The (110) surface of rock-salt LiCl in Fm-3m (5.4 Å film) was studied in DFT-PBE (remark: doubtful: it includes the strain energy of another functional's geometry), where its specific surface energy equals 0.36 J m-2.
The (100) facet of Ta2Se in P4/nmm, no. 129 (8.4 Å thick) was studied in DFT-r2SCAN (remark: doubtful: it includes the strain energy of another functional's geometry), where its specific surface energy equals 2.03 J m-2.